Simulation summary

| Formula | Symmetry | Functional | Remark | Mixing energy relative to WSSe and ReSSe in the R3m structure [meV/atom] |
|---|---|---|---|---|
| ReS₂Se₂W | Pm | r²SCAN+rVV10 | doubtful: it includes the strain energy of another functional's geometry | -7.043 |